Simulation summary

crystal, system, theory, remark, shortest bond length N-Si [Å], longest bond length N-Si [Å], bond length N-Si (to the adsorbate) [Å]
bare β-Si3N4 (0001) surface, "surface N atom (bonded to 2 Si, and to Si of the adsorbate; 0.1 Å below the adsorbate-free surface's top heavy atom) beside reacted SiMe3(NMe2) (split into C4H11NSi (on N and Si), H (on N) and CH3 (on Si)), adsorption density 0.67 nm⁻²", r2SCAN+rVV10, "the surface is metastable, as it has a lower form; other products may be lower", 1.76, 1.84, 1.79